First-principles data

| compound | case | theory | remark | min E_seg vs. substitutional solute in bulk Cu (E_seg < 0: segregation favored) [eV] |
|---|---|---|---|---|
| Zn solute at the Σ5(210)[001] STGB in fcc Cu | one solute atom per 0.86 nm² | PBEsol | the same calculation in r2SCAN missed its lab check | -0.17 |